When the (001) surface of Ta-Sn compound TaSn (P2_13) (13.5 Å thick) is calculated with r²SCAN+SOC, the vacuum work function is 4.2 eV.
We ran DFT-PBEsol on the (010) surface of RuIrO4 (Cmmm) (12.6 Å film) and found that its vacuum work function is 5.9 eV.
When the (110) surface of Ta-Mo-Fe compound Ta3Mo2Fe (P4/mmm) (8.9 Å thick) is calculated with hybrid DFT (HSE06), the vacuum work function is 4.8 eV.
When the (110) surface of Mg-In-Ga compound Mg4In3Ga2 (C2/m) (8.0 Å thick) is calculated with hybrid DFT (HSE06) (remark: doubtful: the cells may differ in a second way, such as a distortion that only some of them made, so their differences needn't come from the stated change), the vacuum work function is 4.0 eV.
We ran r²SCAN+D3(BJ) on the (010) surface of Hf-Au compound HfAu5 (Cmmm) (12.0 Å thick) and found that its vacuum work function is 5.0 eV.
When the (100) surface of Rh-Au-Cu compound RhAu3Cu4 (C2/m) (10.0 Å thick) is calculated with DFT (r2SCAN), the vacuum work function is 4.9 eV.
We ran hybrid DFT (HSE06) on a (101) thin film of Ba-Mg-Au compound BaMgAu (thickness ≈ 12 Å, indices referred to the ordered cell, Cu substituted for the outermost Au) and found that its vacuum work function is 3.3 eV.
When the (11-20) surface of YHfN2 (yttrium hafnium nitride) (R-3m) (4.9 Å thick) is calculated with optB88-vdW, the vacuum work function is 3.1 eV.
When the (100) surface of ZrNb2N (zirconium niobium nitride) (P4/nmm) (8.2 Å thick) is calculated with r²SCAN+SOC, the vacuum work function is 3.4 eV.
When the (001) surface of V-Mo compound V3Mo (Cmcm) (8.6 Å thick) is calculated with DFT (LDA), the vacuum work function is 5.2 eV.
When Y6AsN2S2(110) (C2/m) (15.9 Å thick) is calculated with r²SCAN+D3(BJ), the vacuum work function is 2.8 eV.
We ran OFR2 on a (100) thin film of Co2PtSi2 (cobalt platinum silicide) (thickness ≈ 13 Å, indices referred to the ordered cell, Ni substituted for the outermost Co) and found that its vacuum work function is 5.0 eV.
We ran r²SCAN+rVV10 on the (001) surface of La2NiAgZn (P21/m) (20.7 Å film) and found that its vacuum work function is 3.0 eV.
We ran r²SCAN+D3(BJ)-ATM on the (101) surface of MgSc2Ge2 (magnesium scandium germanide) (P4/mbm) (12.0 Å thick) and found that its vacuum work function is 3.5 eV.
When the (11-20) surface of Ta3WC3 (R3m) (6.1 Å film) is calculated with r²SCAN+SOC, the vacuum work function is 4.1 eV.
When a (110) film of SrCaAg2 (about 11 Å thick, with Y for the outermost Ca) is calculated with DFT (r2SCAN), the vacuum work function is 2.8 eV.